S grain-boundary diffusion in the Σ = 11 (113)[1$\bar{1}$0] symmetric tilt GB of FCC Au / RPBE (remark: the same calculation in r2SCAN missed its lab check) / excess energy of S on a substitutional site over the most favorable S configuration there 0.05 eV / excess energy of the S_Au–V_Au defect complex over the most favorable S state there 0.00 eV / excess energy of interstitial or interstitialcy S over the most favorable S state there 0.55 eV